DFT results

bare Pt(111), (ethylcyclopentadienyl)(pyrrolyl)ruthenium adsorbed, 1.07 nm² cell; r2SCAN+rVV10 (remark: a lower, reacted state exists; its electronic state is in doubt); nearest-neighbour distance from the molecule's N to surface Pt: 2.04 Å; net Bader charge on the adsorbed molecule: 0.24 e